Computed values

formula  case  theory  dTS(Mo–C) of the bond cleaved in the reaction [Å]  minimum possible magnitude of the transition state's imaginary frequency [cm^-1]  ZPE contribution to the energy of the transition state measured from the separated reactants [eV]
Cu(100), with half a layer of Cl in fourfold hollows (c(2×2))  reaction Mo(CO)6 → Mo(CO)5* + CO* (and then CO leaves to the gas), 1.01 nm² cell  r2SCAN+rVV10  3.10  84  -0.03